Calculated properties

When the reaction Al(CH3)2* + MoF5* → Al(CH3)2F* + MoF4* on Mo(110) is calculated with r²SCAN+rVV10//rev-vdW-DF2 (remark: the same calculation in rev-vdW-DF2 missed its lab check; only an estimate, as no saddle converged; the top lies below the separated reactants or products), the activation energy relative to the separately adsorbed reactants is -0.02 eV.
We ran optB88-vdW//rev-vdW-DF2 on the reaction CoCl2* + SiCl3* → CoCl* + SiCl4* on the Co/Si-terminated CoSi(100) surface (remark: the same calculation in rev-vdW-DF2 missed its lab check; the top lies below the separated reactants or products) and found that its activation energy relative to the separately adsorbed reactants is 1.26 eV.
We ran RPBE//rev-vdW-DF2 on the elementary step SiCl(ads) + H(ads) → HCl(ads) + Si(ads) on Ru(0001) (remark: probably too high; only an estimate, as no saddle converged) and found that its activation energy relative to the separately adsorbed reactants is 1.99 eV.
We ran rev-vdW-DF2 on the reaction Ni(CH2CHCH2)2* + O* → Ni(CH2CHCH2)(CH2CHCH)* + OH* on the Ni(111) surface (remark: this method missed its lab check) and found that its activation energy relative to the separately adsorbed reactants is 1.07 eV.
We ran RPBE//rev-vdW-DF2 on the reaction MoF6* + SiI3* → MoF5* + SiFI3* on Si-terminated tetragonal MoSi2(112) (remark: only an estimate, as no saddle converged; further bonds break past the saddle) and found that its activation energy relative to the separately adsorbed reactants is 1.38 eV.
We ran r²SCAN+rVV10//rev-vdW-DF2 on the reaction CH3NC(CH3)N* + O* → CH3C(N)NCH2* + OH* on the Cu(111) surface (remark: the same calculation in rev-vdW-DF2 missed its lab check) and found that its activation energy relative to the separately adsorbed reactants is 0.84 eV.
When HCl_ads + O_ads -> OH_ads + Cl_ads on RuAl(100) (Al-terminated) is calculated with rev-vdW-DF2 (remark: this method missed its lab check), the activation energy relative to the separately adsorbed reactants is 0.12 eV.
When the reaction CHCHCHCHCO* + O* → CCHCHCHCO* + OH* on the Co(0001) surface is calculated with RPBE//rev-vdW-DF2, the activation energy relative to the separately adsorbed reactants is 1.15 eV.
When the Al(CH3)2* + TiBr4* → Al(CH3)2Br* + TiBr3* step on the (110) surface of Al3Ti with Al termination is calculated with r²SCAN+rVV10//rev-vdW-DF2 (remark: the same calculation in rev-vdW-DF2 missed its lab check; may include the slab's own magnetism; the program warned about an electronic state; further bonds break past the saddle), the activation energy relative to the separately adsorbed reactants is 0.32 eV.
We ran rev-vdW-DF2 on the reaction Ir(EtCp)(CO)2* + H* → Ir(CO)2* + EtCpH* on Ir(111) (EtCpH: 1-ethylcyclopentadiene) (remark: this method missed its lab check; the saddle is only one stage's, and another may be higher; DFT didn't follow the whole path) and found that its activation energy relative to the separately adsorbed reactants is 1.47 eV.
When the reaction CH2CN* + O* → CHCN* + OH* on the W(110) surface is calculated with r²SCAN+rVV10//rev-vdW-DF2 (remark: the same calculation in rev-vdW-DF2 missed its lab check), the activation energy relative to the separately adsorbed reactants is 1.82 eV.
We ran RPBE//rev-vdW-DF2 on the reaction Rh(hfac)* + O* → Rh(CF3C(O)CC(CF3)O)* + OH* on Rh(111) (hfac: hexafluoroacetylacetonate) and found that its activation energy relative to the separately adsorbed reactants is 1.95 eV.